DFT results

Crystal, Symmetry, Method, Bulk modulus B_0 [GPa]
Co₂₈Al, I-43m, r2SCAN meta-GGA, 216
NaMnCrF₆, P321, r2SCAN+U, 59
Ca₂AgZn₇, P-4m2, r2SCAN meta-GGA, 61
Y₄TiIr₅, P4/mmm, r2SCAN meta-GGA, 153